First-principles data

InNi2Sc2 [P4/mbm, #127], species: O2 by DFT-r2SCAN -> energy release (−ΔE) on reactive uptake of O2 11.75 eV per molecule, gravimetric O2 uptake in the first step 3.7 %
Ti4GeSi3 [P2_1/m, #11], species: O2 by DFT-r2SCAN -> energy release (−ΔE) on reactive uptake of O2 9.10 eV per molecule, gravimetric O2 uptake in the first step 1.8 %